First-principles data

[a mean-field microkinetic model on r²SCAN+rVV10//rev-vdW-DF2 (worse than guessing on published processes)] thermal-mode ALD Ir on Ir(111) (precursor: IrCl(CO)3, co-reactant: H2), doses: 10 Pa for 2 s then 100 Pa for 10 s, with 5 s purges (remark: this model missed its lab check; the model has no sink for the precursor's carbon, so any that stays limits growth; self-limited growth): net Ir GPC at 200 °C = 9.5 atoms/nm², net Ir GPC at 300 °C = 12 atoms/nm²